compound	case	method	remark	log10 of the defect diffusion coefficient in cm²/s at 100 °C, with the Fermi level at the CBM and trapping at charge 0	log10 of the defect diffusion coefficient in cm²/s at 200 °C, with the Fermi level at the CBM and trapping at charge 0	log10 of the defect diffusion coefficient in cm²/s at 300 °C, with the Fermi level at the CBM and trapping at charge 0	log10 of the defect diffusion coefficient in cm²/s at 400 °C, with the Fermi level at the CBM and trapping at charge 0
amorphous InGaZnO4 with an O vacancy, quenched at a rate of 270 K/ps	N = 168 atoms, sample 2	DD-PBE0 + transition-state theory with r²SCAN prefactors	a learned potential made the glass; not checked against measurements; corrected for the glass's own relaxation	-26.9	-20.7	-16.7	-14.0